DFT results

The (100) surface of Li3PS4 [I-42m] (8.3 Å film) was studied in DFT (PBEsol), where its ⟨d_NN⟩ equals 2.153 Å, its extent of the slab's atomic coordinates along the surface normal equals 8.090 Å and its closest atom–atom distance equals 2.012 Å.
The (101) surface of tetragonal BaFe2As2 [I4/mmm] (3.8 Å film) was studied in DFT (PBE) (remark: doubtful), where its ⟨d_NN⟩ equals 2.475 Å, its extent of the slab's atomic coordinates along the surface normal equals 3.107 Å and its closest atom–atom distance equals 2.273 Å.
The (100) facet of Pd-Zn-Al compound Pd4ZnAl [#31] (8.1 Å thick) was studied in DFT (PBEsol), where its ⟨d_NN⟩ equals 2.516 Å, its extent of the slab's atomic coordinates along the surface normal equals 6.273 Å and its closest atom–atom distance equals 2.468 Å.
the (111) L12 cerium trialuminide surface (14.9 Å thick) was studied in DFT (r2SCAN), where its ⟨d_NN⟩ equals 2.937 Å, its extent of the slab's atomic coordinates along the surface normal equals 12.62 Å and its closest atom–atom distance equals 2.768 Å.
The (010) facet of baddeleyite (zirconium dioxide) (10.5 Å thick) was studied in DFT (PBE), where its ⟨d_NN⟩ equals 2.045 Å, its extent of the slab's atomic coordinates along the surface normal equals 9.470 Å and its closest atom–atom distance equals 1.929 Å.
Within DFT (PBE), the (10-10) facet of lead cadmium telluride PbCdTe2 [#166] (6.5 Å thick) is found to have a ⟨d_NN⟩ of 2.906 Å, an extent of the slab's atomic coordinates along the surface normal of 5.367 Å and a closest atom–atom distance of 2.753 Å.
A 2D sheet of Bi2Sb4Te9 [#12] (N = 2 layers) was studied in PBE+D3(BJ), where its ⟨d_NN⟩ equals 3.031 Å, its out-of-plane distance between the outermost atoms equals 17.59 Å and its average layer spacing d_avg equals 10.10 Å.
Within DFT-LDA, the (11-20) tantalum nitride surface [#187] (5.8 Å thick) is found to have a ⟨d_NN⟩ of 2.084 Å, an extent of the slab's atomic coordinates along the surface normal of 4.150 Å and a closest atom–atom distance of 2.028 Å.
The (100) facet of magnesium indium aluminum silicide MgInAl2Si2 [#31] (6.0 Å thick) was studied in DFT-LDA, where its ⟨d_NN⟩ equals 2.609 Å, its extent of the slab's atomic coordinates along the surface normal equals 4.452 Å and its closest atom–atom distance equals 2.492 Å.
the (11-20) ordered Mg0.5Cd0.5S surface [#160] (8.1 Å thick) was studied in DFT (r2SCAN), where its ⟨d_NN⟩ equals 2.418 Å, its extent of the slab's atomic coordinates along the surface normal equals 6.613 Å and its closest atom–atom distance equals 2.368 Å.
A 2D sheet of antimony triselenide [#62] (1-layer slab) was studied in PBE+D3(BJ), where its ⟨d_NN⟩ equals 2.718 Å, its out-of-plane distance between the outermost atoms equals 6.291 Å, its length of lattice vector a equals 3.993 Å and its lattice parameter b equals 9.688 Å.
A sheet of MoReS4 [Pm] (2 layers) was studied in PBE+D3(BJ), where its ⟨d_NN⟩ equals 2.386 Å, its out-of-plane distance between the outermost atoms equals 9.316 Å and its average layer spacing d_avg equals 6.025 Å.
The (110) surface of Pb5S2Se3 [C2/m] (4.1 Å film) was studied in DFT (PBE), where its ⟨d_NN⟩ equals 2.734 Å, its extent of the slab's atomic coordinates along the surface normal equals 2.827 Å and its closest atom–atom distance equals 2.662 Å.
The (100) facet of Ir-Rh compound Ir3Rh [#139] (5.7 Å thick) was studied in DFT (PBEsol), where its ⟨d_NN⟩ equals 2.632 Å, its extent of the slab's atomic coordinates along the surface normal equals 3.700 Å and its closest atom–atom distance equals 2.617 Å.
Within DFT (PBEsol), the (11-20) facet of niobium molybdenum nitride NbMoN2 [#187] (8.8 Å thick) is found to have a ⟨d_NN⟩ of 2.086 Å, an extent of the slab's atomic coordinates along the surface normal of 7.299 Å and a closest atom–atom distance of 2.017 Å.
the (11-20) ordered Sc0.5In0.5N surface [#156] (5.3 Å thick) was studied in DFT (r2SCAN), where its ⟨d_NN⟩ equals 2.053 Å, its extent of the slab's atomic coordinates along the surface normal equals 3.562 Å and its closest atom–atom distance equals 2.004 Å.
Within DFT (PBE), the (110) chalcopyrite copper aluminum diselenide surface (6.0 Å thick) is found to have a ⟨d_NN⟩ of 2.376 Å, an extent of the slab's atomic coordinates along the surface normal of 4.642 Å and a closest atom–atom distance of 2.337 Å.
The (110) facet of manganese iron silicide MnFe2Si [#225] (7.7 Å thick) was studied in DFT-LDA, where its ⟨d_NN⟩ equals 2.316 Å, its extent of the slab's atomic coordinates along the surface normal equals 5.910 Å and its closest atom–atom distance equals 2.256 Å.
the (100) LaSbTe surface [#129] (6.5 Å thick) was studied in DFT (PBEsol), where its ⟨d_NN⟩ equals 3.109 Å, its extent of the slab's atomic coordinates along the surface normal equals 4.397 Å and its closest atom–atom distance equals 3.049 Å.
Within DFT (PBEsol), the (100) Th2S3-type titanium(III) oxide surface (15.6 Å thick) is found to have a ⟨d_NN⟩ of 1.997 Å, an extent of the slab's atomic coordinates along the surface normal of 15.00 Å and a closest atom–atom distance of 1.889 Å.
the (001) m-hafnia surface (10.5 Å thick) was studied in DFT (PBE) (remark: doubtful: the cells may differ in a second way, such as a distortion that only some of them made, so their differences needn't come from the stated change), where its ⟨d_NN⟩ equals 2.008 Å, its extent of the slab's atomic coordinates along the surface normal equals 10.02 Å and its closest atom–atom distance equals 1.979 Å.
A 2D sheet of NiPO3 [#12] (N = 2 layers) was studied in rev-vdW-DF2 (remark: not the ground state), where its ⟨d_NN⟩ equals 1.674 Å, its out-of-plane distance between the outermost atoms equals 7.848 Å and its average layer spacing d_avg equals 5.177 Å.
Within DFT-LDA, the (11-20) surface of InSc2N3 [P3m1] (6.9 Å film) is found to have a ⟨d_NN⟩ of 2.022 Å, an extent of the slab's atomic coordinates along the surface normal of 5.216 Å and a closest atom–atom distance of 1.967 Å.
Within rev-vdW-DF2, a 2D sheet of iron(II) sulfide [#129] (N = 3 layers) (remark: doubtful) is found to have a ⟨d_NN⟩ of 2.165 Å, an out-of-plane distance between the outermost atoms of 12.49 Å and an average layer spacing d_avg of 5.013 Å.
The (010) facet of Ta-W-Mo compound TaW2Mo3 [#35] (6.7 Å thick) was studied in DFT (PBEsol), where its ⟨d_NN⟩ equals 2.683 Å, its extent of the slab's atomic coordinates along the surface normal equals 4.672 Å and its closest atom–atom distance equals 2.641 Å.
The (110) facet of Na-Au-Pb compound NaAuPb [#69] (7.3 Å thick) was studied in DFT (PBEsol), where its ⟨d_NN⟩ equals 2.944 Å, its extent of the slab's atomic coordinates along the surface normal equals 7.286 Å and its closest atom–atom distance equals 2.860 Å.
Within DFT (r2SCAN), the (110) facet of zirconium telluride Zr5Te4 [#87] (22.8 Å thick) is found to have a ⟨d_NN⟩ of 2.936 Å, an extent of the slab's atomic coordinates along the surface normal of 20.50 Å and a closest atom–atom distance of 2.898 Å.
Within DFT (PBE), the (11-20) surface of AlB3N4 [P3m1] (4.1 Å film) is found to have a ⟨d_NN⟩ of 1.527 Å, an extent of the slab's atomic coordinates along the surface normal of 3.167 Å and a closest atom–atom distance of 1.424 Å.
The (100) facet of Pd-Zn-Al compound PdZnAl4 [#97] (6.2 Å thick) was studied in DFT (PBE), where its ⟨d_NN⟩ equals 2.554 Å, its extent of the slab's atomic coordinates along the surface normal equals 4.781 Å and its closest atom–atom distance equals 2.546 Å.
Within DFT (PBE), the (010) ordered In0.2Ga0.4Al0.4As surface [#8] (4.1 Å thick) is found to have a ⟨d_NN⟩ of 2.447 Å, an extent of the slab's atomic coordinates along the surface normal of 2.829 Å and a closest atom–atom distance of 2.416 Å.
A (001) slab of lutetium monosulfide (approx. thickness 11 Å, Sc instead of the outermost Lu) was studied in DFT (PBEsol), where its ⟨d_NN⟩ equals 2.574 Å, its out-of-plane distance between the outermost atoms equals 8.198 Å and its distance from a substituted site to the nearest host atom in the film equals 2.481 Å.
Within DFT (PBE), the (001) facet of Pt-Pd compound PtPd2 [#139] (17.8 Å thick) is found to have a ⟨d_NN⟩ of 2.781 Å, an extent of the slab's atomic coordinates along the surface normal of 15.75 Å and a closest atom–atom distance of 2.771 Å.